| Compound | Case | Method | Remark | Result |
|---|---|---|---|---|
| bare monoclinic ZrO2(-111) | one impact of a neutral 25 eV Ar atom, incident along the normal, on a line that passes 0.79 Å from O 1.2 Å below the top and 1.61 Å from Zr 1.2 Å below the top, slab at 0 K, depths below the host's highest atom, negative above it | r²SCAN molecular dynamics | one trajectory, not a mean | increase in potential energy at t = 1.2 fs -0.03 eV; increase in potential energy at t = 7.1 fs -0.04 eV; increase in potential energy at t = 13 fs 0.11 eV; increase in potential energy at t = 18.9 fs 1.32 eV; increase in potential energy at t = 25 fs 6.27 eV; increase in potential energy at t = 31.7 fs 12.02 eV |
| Si(100)-(2×1), with one Cl on each dimer atom | recoil ejection of Si from the surface, kick along the outward normal to the Si atom, which has 4 Si-Si bonds to the surface and lies 3.15 Å below the highest atom, 1.18 nm² cell at 0 K, one trajectory after a recoil of 13.44 eV | r²SCAN molecular dynamics | - | increase in potential energy at t = 5.71 fs 1.55 eV; increase in potential energy at t = 12.03 fs 4.07 eV; increase in potential energy at t = 17.96 fs 5.15 eV; increase in potential energy at t = 25.81 fs 6.47 eV; increase in potential energy at t = 34.89 fs 7.83 eV; increase in potential energy at t = 45.49 fs 8.31 eV |
| 2×1-reconstructed Si0.5Ge0.5(100) with one H on each dimer atom, modified by adding O at 3.3 per nm² | recoil ejection of SiH from the surface, one trajectory at 0 K in a 1.22 nm² cell, SiH recoiling as a unit along the outward normal with 15.58 eV, having 1 Si-Ge and 2 Si-O bonds to the surface and its Si 1.36 Å under the highest atom | r²SCAN molecular dynamics | - | increase in potential energy at t = 66.25 fs 10.89 eV; increase in potential energy at t = 86.55 fs 11.83 eV |
| clean Ge(100)-p(2×2) with buckled dimers | one impact of a neutral 15 eV Ar atom, normal incidence, aimed 0.1 Å from the topmost Ge atom, impact parameters 0.10 Å to top-layer Ge and 1.87 Å to Ge lying 1.6 Å below the top, slab temperature 0 K, depth measured from the topmost host atom (negative above it) | r²SCAN molecular dynamics | one trajectory, not a mean | increase in potential energy at t = 76.1 fs 2.81 eV; increase in potential energy at t = 117.1 fs 7.40 eV; increase in potential energy at t = 537.1 fs 7.76 eV |
| aminated monoclinic HfO2(001), with 3.8 bridging NH2 and 3.8 bridging OH per nm², then modified (added HCl: 5.7 per nm²) | recoil ejection of NH4 from the surface, one trajectory at 0 K in a 1.06 nm² cell, NH4 (no covalent bonds to the surface, N 0.54 Å under the highest atom) recoiling as a whole along the outward normal with 1.122 eV | r²SCAN molecular dynamics | may be off, as the trajectory didn't conserve energy well | increase in potential energy at t = 14.8 fs 0.13 eV; increase in potential energy at t = 31.3 fs 0.30 eV; increase in potential energy at t = 50.8 fs 0.48 eV; increase in potential energy at t = 74.8 fs 0.56 eV; increase in potential energy at t = 104.8 fs 0.74 eV; increase in potential energy at t = 136.3 fs 0.79 eV |
| rearranged form of amorphous Si3N4 with NH2 and NH | one impact of a neutral 5 eV Cl atom, incident along the normal, on a line that passes 1.12 Å from N 4.2 Å below the top and 0.41 Å from Si 5.2 Å below the top, slab at 0 K, depths below the host's highest atom, negative above it | r²SCAN molecular dynamics | one trajectory, not a mean; a learned potential made the glass | increase in potential energy at t = 350.8 fs 1.34 eV |
| MgO(100) with 2 F substituted for each O at 11.4 per nm², from the bare surface | recoil ejection of MgF from the surface, MgF kicked as a unit along the outward surface normal, shared ligands included, bound by 4 Mg-F and 1 F-Mg bonds, Mg 0.45 Å below the topmost atom, 1.41 nm² supercell, T = 0 K, one 13.8 eV recoil trajectory | r²SCAN molecular dynamics | - | increase in potential energy at t = 6.96 fs 0.91 eV; increase in potential energy at t = 14.26 fs 2.49 eV; increase in potential energy at t = 20.67 fs 3.89 eV; increase in potential energy at t = 28.68 fs 5.28 eV; increase in potential energy at t = 38.25 fs 6.42 eV; increase in potential energy at t = 49.17 fs 7.22 eV |
| clean Cu(111) + 27.3 H/nm² | recoil ejection of H from the surface, 2.684 eV primary knock-on atom H in the topmost position, 3 H–Cu bonds to the slab, directed along the normal toward vacuum, 0.66 nm² cell, 0 K, one simulation | r²SCAN molecular dynamics | may be off, as the trajectory didn't conserve energy well | increase in potential energy at t = 2.45 fs 0.54 eV; increase in potential energy at t = 5.42 fs 1.53 eV; increase in potential energy at t = 9.63 fs 2.08 eV; increase in potential energy at t = 15.15 fs 2.24 eV; increase in potential energy at t = 21.57 fs 2.38 eV |
| GaAs(110) terminated by one OH per surface Ga atom and one H per surface As atom | recoil ejection of Ga(OH) from the surface, T = 0 K, supercell area 1.35 nm², one trajectory following a 6.641 eV outward normal recoil of the whole Ga(OH) species, with its Ga atom 1.94 Å deeper than the topmost atom and 3 Ga–As bonds to the surface | r²SCAN molecular dynamics | may be off, as the trajectory didn't conserve energy well | increase in potential energy at t = 13.3 fs 0.57 eV; increase in potential energy at t = 28.3 fs 1.60 eV; increase in potential energy at t = 44.8 fs 2.63 eV; increase in potential energy at t = 62.8 fs 3.34 eV; increase in potential energy at t = 86.8 fs 4.07 eV; increase in potential energy at t = 118.3 fs 4.83 eV |
| AlN(10-10) terminated by one OH per surface Al atom and one H per surface N atom | recoil ejection of Al from the surface, Al atom 3.09 Å below the topmost atom, with 4 Al-N bonds to the surface, 24.74 eV recoil along the outward surface normal, 0.93 nm² cell, 0 K, single trajectory | r²SCAN molecular dynamics | - | increase in potential energy at t = 97.39 fs 17.83 eV; increase in potential energy at t = 113.34 fs 16.62 eV |
| fluorinated α-Al2O3(0001), with 15.3 bridging F per nm², then modified (O replaced by 2 F: 0.7 per nm²) | recoil ejection of AlF from the surface, kick along the outward normal to the group AlF as a whole with ligands that it shared with its neighbours, which has 2 Al-O, 3 Al-F and 1 F-Al bonds to the surface and whose Al lies 3.50 Å below the highest atom, 1.37 nm² cell at 0 K, one trajectory after a recoil of 13.75 eV | r²SCAN molecular dynamics | may be off, as the trajectory didn't conserve energy well | increase in potential energy at t = 7.26 fs 2.56 eV; increase in potential energy at t = 15.51 fs 4.65 eV; increase in potential energy at t = 25.51 fs 6.71 eV; increase in potential energy at t = 38.58 fs 8.36 eV; increase in potential energy at t = 52.34 fs 7.98 eV; increase in potential energy at t = 67.35 fs 8.40 eV |
| GaN(0001) terminated by NH2 on 75 % and NH3 on 25 % of the top-layer Ga atoms | recoil ejection of NH3 from the surface, single trajectory, recoil energy 2.521 eV, whole NH3 group kicked along the outward surface normal, 1 N–Ga bond to the surface, group's N atom 0.55 Å below the topmost atom, 1.05 nm² cell, 0 K | r²SCAN molecular dynamics | may be off, as the trajectory didn't conserve energy well | increase in potential energy at t = 10.3 fs 0.72 eV; increase in potential energy at t = 23.8 fs 1.49 eV; increase in potential energy at t = 40.3 fs 1.82 eV; increase in potential energy at t = 59.8 fs 1.90 eV; increase in potential energy at t = 82.3 fs 1.88 eV; increase in potential energy at t = 107.8 fs 1.94 eV |
| monolayer WSe2 | one impact of a neutral 35 eV Ar atom, perpendicular incidence, nominal impact point 0.1 Å from the midpoint of the top layer's widest interatomic gap, incidence axis 1.81 and 1.94 Å from Se atoms in that layer, T_s = 0 K, depth zero at the host's topmost atom and increasing into the bulk | r²SCAN molecular dynamics | one trajectory, not a mean | increase in potential energy at t = 28.4 fs 17.91 eV; increase in potential energy at t = 36.9 fs 18.23 eV; increase in potential energy at t = 83.9 fs 21.98 eV; increase in potential energy at t = 186 fs 22.03 eV; increase in potential energy at t = 237.3 fs 16.19 eV; increase in potential energy at t = 265.1 fs 4.52 eV |
| clean W(110) + 4.7 Cl/nm² | recoil ejection of W from the surface, outward normal kick of 13.31 eV, W site with 10 W-W and 2 W-Cl bonds to the surface, 1.83 Å down from the uppermost atom, 0.85 nm² surface cell at 0 K, one trajectory | r²SCAN molecular dynamics | - | increase in potential energy at t = 158.46 fs 10.79 eV; increase in potential energy at t = 203.11 fs 10.54 eV; increase in potential energy at t = 252.23 fs 10.72 eV; increase in potential energy at t = 314.75 fs 9.78 eV; increase in potential energy at t = 377.26 fs 10.34 eV |
| clean Mo(110) + 1.2 S/nm² | recoil ejection of S from the surface, 6.759 eV primary knock-on atom S in the topmost position, 4 S–Mo bonds to the slab, directed along the normal toward vacuum, 0.84 nm² cell, 0 K, one simulation | r²SCAN molecular dynamics | - | increase in potential energy at t = 8.59 fs 1.20 eV; increase in potential energy at t = 18.82 fs 3.22 eV; increase in potential energy at t = 32.4 fs 4.84 eV; increase in potential energy at t = 47.91 fs 5.49 eV; increase in potential energy at t = 72.15 fs 6.01 eV; increase in potential energy at t = 101.88 fs 6.32 eV |
| adsorbate-free Ru(0001) | one impact of a neutral 50 eV Ar atom, perpendicular incidence, nominal impact point 0.1 Å from the midpoint of the top layer's widest interatomic gap, incidence axis 1.46 and 1.58 Å from Ru atoms in that layer, T_s = 0 K, depth zero at the host's topmost atom and increasing into the bulk | r²SCAN molecular dynamics | one trajectory, not a mean | increase in potential energy at t = 28.8 fs 25.03 eV; increase in potential energy at t = 38.7 fs 25.10 eV; increase in potential energy at t = 59.6 fs 27.04 eV; increase in potential energy at t = 87.7 fs 27.98 eV; increase in potential energy at t = 114 fs 31.60 eV; increase in potential energy at t = 140.1 fs 30.91 eV |
| rearranged amorphous InGaZnO4 with OH, then modified by replacing OH with Cl (3.4 per nm²) | recoil ejection of InCl from the surface, T = 0 K, supercell area 1.16 nm², one trajectory following a 14.02 eV outward normal recoil of the whole InCl species, with its In atom 1.89 Å deeper than the topmost atom and 4 In–O bonds to the surface | r²SCAN molecular dynamics | a learned potential made the glass | increase in potential energy at t = 122.8 fs 9.54 eV; increase in potential energy at t = 157.3 fs 9.85 eV; increase in potential energy at t = 196.3 fs 9.93 eV |
| α-cristobalite SiO2(101) with 4.9 single silanols per nm², then modified (OH replaced by Cl: 1.2 per nm²) | recoil ejection of Si from the surface, kick along the outward normal to the Si atom, which has 4 Si-O bonds to the surface and lies 2.77 Å below the highest atom, 1.63 nm² cell at 0 K, one trajectory after a recoil of 30.48 eV | r²SCAN molecular dynamics | - | increase in potential energy at t = 3.81 fs 3.85 eV; increase in potential energy at t = 7.98 fs 6.73 eV; increase in potential energy at t = 11.64 fs 8.57 eV; increase in potential energy at t = 16.37 fs 12.17 eV; increase in potential energy at t = 21.75 fs 15.03 eV; increase in potential energy at t = 27.96 fs 18.17 eV |
| freestanding graphene | one impact of a neutral 50 eV Ar atom, normally incident, aimed 0.76 Å from one top-layer C atom and 0.86 Å from another, substrate temperature 0 K, depths relative to the highest substrate atom, negative above it | r²SCAN molecular dynamics | one trajectory, not a mean | increase in potential energy at t = 0.8 fs -0.03 eV; increase in potential energy at t = 5 fs 0.29 eV; increase in potential energy at t = 9.2 fs 2.87 eV; increase in potential energy at t = 13.7 fs 12.52 eV; increase in potential energy at t = 18 fs 22.36 eV; increase in potential energy at t = 19.3 fs 23.64 eV |
| clean TiN(100) surface | one impact of a neutral 35 eV Ar atom, 0° incidence (along the surface normal), flight line 1.08 Å from N at the top and 1.12 Å from Ti 0.2 Å beneath the top, slab temperature 0 K, depth = distance below the highest host atom, negative if above | r²SCAN molecular dynamics | one trajectory, not a mean | increase in potential energy at t = 1 fs -0.03 eV; increase in potential energy at t = 6 fs -0.03 eV; increase in potential energy at t = 11 fs 0.18 eV; increase in potential energy at t = 16 fs 1.72 eV; increase in potential energy at t = 21.4 fs 8.58 eV; increase in potential energy at t = 26.6 fs 17.97 eV |
| clean Al(111) + 1.2 Br/nm² | recoil ejection of AlBr from the surface, single 2.963 eV recoil event, entire AlBr fragment knocked perpendicularly away from the surface, initially held by 6 Al–Al bonds with its Al atom 2.37 Å lower than the highest atom, lateral cell area 0.83 nm², 0 K | r²SCAN molecular dynamics | - | increase in potential energy at t = 23.37 fs 0.11 eV; increase in potential energy at t = 46.72 fs 0.44 eV; increase in potential energy at t = 70.09 fs 0.98 eV; increase in potential energy at t = 101.26 fs 1.73 eV; increase in potential energy at t = 144.11 fs 2.13 eV; increase in potential energy at t = 202.55 fs 2.52 eV |